Simulation summary

Within HSE, nickel in an interstitial position in cubic ZnSe is found to have a distance between Ni and its nearest neighbor Se in the +2 charge state of 2.42 Å and a distance between Ni and its nearest neighbor Se in the +1 charge state of 2.36 Å.
Ni interstitial inside the layer of free-standing monolayer 1T-PtSe2 was studied in HSE (remark: such sites, shapes and spins missed their lab check), where its shortest Ni–Se interatomic distance at charge -1 equals 2.40 Å and its Bader charge of Ni for the defect in charge state -1 equals 0.73 e.